| formula | symmetry | functional | result |
|---|---|---|---|
| Ga4Pt3RhY2 | P-4m2 | r²SCAN | average QTAIM atomic volume of Y 15.6 Å³; average QTAIM atomic volume of Rh 19.7 Å³; average QTAIM atomic volume of Pt 25.0 Å³; average QTAIM atomic volume of Ga 13.9 Å³ |
| Bi2In4Mg | Cmmm | r²SCAN+rVV10 | average QTAIM atomic volume of Mg 8.2 Å³; average QTAIM atomic volume of In 27.5 Å³; average QTAIM atomic volume of Bi 38.9 Å³ |
| Pu2BiNa3Se6 | C2/m | r²SCAN+rVV10 | average QTAIM atomic volume of Na 9.7 Å³; average QTAIM atomic volume of Bi 23.3 Å³; average QTAIM atomic volume of Pu 21.6 Å³; average QTAIM atomic volume of Se 36.9 Å³ |
| PdFr5O2Se | P4/mmm | r²SCAN+rVV10 | average QTAIM atomic volume of Fr 42.2 Å³; average QTAIM atomic volume of Pd 34.9 Å³; average QTAIM atomic volume of O 15.3 Å³; average QTAIM atomic volume of Se 52.5 Å³ |
| Co4Ni8Pt | C2/m | r²SCAN | average QTAIM atomic volume of Co 10.4 Å³; average QTAIM atomic volume of Ni 10.7 Å³; average QTAIM atomic volume of Pt 16.5 Å³ |
| CaMn2O4 | P-1 | r²SCAN+U | average QTAIM atomic volume of Ca 12.2 Å³; average QTAIM atomic volume of Mn 8.6 Å³; average QTAIM atomic volume of O 14.5 Å³ |
| K3Ce2NpSe6 | C2/m | r²SCAN+rVV10 | average QTAIM atomic volume of K 21.6 Å³; average QTAIM atomic volume of Ce 21.5 Å³; average QTAIM atomic volume of Np 22.5 Å³; average QTAIM atomic volume of Se 39.9 Å³ |
| Au5Pd5Ca2 | Pmmm | r²SCAN | average QTAIM atomic volume of Ca 14.2 Å³; average QTAIM atomic volume of Pd 19.3 Å³; average QTAIM atomic volume of Au 21.2 Å³ |
| PdSr2O4 | I4/mmm | r²SCAN | average QTAIM atomic volume of Sr 16.5 Å³; average QTAIM atomic volume of Pd 10.2 Å³; average QTAIM atomic volume of O 13.5 Å³ |
| PdBiSb | P21/m | r²SCAN+rVV10 | average QTAIM atomic volume of Pd 20.2 Å³; average QTAIM atomic volume of Bi 29.3 Å³; average QTAIM atomic volume of Sb 25.4 Å³ |
| LaAg2Br5 | C2/c | r²SCAN+rVV10 | average QTAIM atomic volume of Ag 20.5 Å³; average QTAIM atomic volume of La 21.7 Å³; average QTAIM atomic volume of Br 35.9 Å³ |
| VBe2RbF8 | R-3 | r²SCAN+U | average QTAIM atomic volume of Rb 27.2 Å³; average QTAIM atomic volume of Be 1.3 Å³; average QTAIM atomic volume of V 7.7 Å³; average QTAIM atomic volume of F 15.3 Å³ |
| PuCdCl6 | C2/m | r²SCAN+rVV10 | average QTAIM atomic volume of Cd 15.7 Å³; average QTAIM atomic volume of Pu 18.0 Å³; average QTAIM atomic volume of Cl 30.8 Å³ |
| Ga9Pt4La11 | Cmmm | r²SCAN | average QTAIM atomic volume of La 23.4 Å³; average QTAIM atomic volume of Pt 26.4 Å³; average QTAIM atomic volume of Ga 27.2 Å³ |
| Sn2Ni4Ca3 | C2/m | r²SCAN | average QTAIM atomic volume of Ca 14.7 Å³; average QTAIM atomic volume of Ni 20.3 Å³; average QTAIM atomic volume of Sn 28.7 Å³ |
| C12H30N4O4 | P-1 | r²SCAN+rVV10 | average QTAIM atomic volume of C 7.3 Å³; average QTAIM atomic volume of H 5.3 Å³; average QTAIM atomic volume of O 16.0 Å³; average QTAIM atomic volume of N 16.7 Å³ |